Calculated properties

* CsRhIrSb2 (I-4m2): r²SCAN+rVV10 DOS at the Fermi level (SOC included) 0.28 per eV per atom
* IrInSn2 (Cmcm): r2SCAN DOS at the Fermi level (SOC included) 0.28 per eV per atom
* RbAu3Tl4 (P4/mmm): r2SCAN DOS at the Fermi level (SOC included) 0.43 per eV per atom
* VRh4Ir (Cmmm): r2SCAN DOS at the Fermi level (SOC included) 0.61 per eV per atom, spin-orbit-corrected cohesive energy E_coh 5.67 eV/atom
* U3Co2Ge7 (Cmmm): r2SCAN DOS at the Fermi level (SOC included) 0.46 per eV per atom
* CaAg2Au4Ge (R-3m): r2SCAN DOS at the Fermi level (SOC included) 0.24 per eV per atom
* Sc10Sb3Te3 (P-62m): r2SCAN DOS at the Fermi level (SOC included) 0.49 per eV per atom
* Cu6SnGe (P-6m2): r2SCAN DOS at the Fermi level (SOC included) 0.25 per eV per atom